Task: estimate the DFT (r2SCAN) result for Y4N2Br3Cl3 (Cm).
Answer: direction-averaged hole mass m_h (harmonic mean) 2.741 m_0 and alloy formation enthalpy from the C2/m parent compounds Y2NCl3 and Y2NBr3 0.361 meV/atom

Task: estimate the OFR2 result for the titanium cobalt nickel silicide Ti2CoNiSi2 (Pmc2_1) (remark: doubtful: it includes the strain energy of another functional's geometry).
Answer: enthalpy of formation -0.82 eV atom⁻¹